DFT-r2SCAN predicts that Sr4Bi2O [I4mm] has an incompressibility of 38 GPa.

DFT-r2SCAN gives Zr2RuGa3 [Pm] an incompressibility of 128 GPa.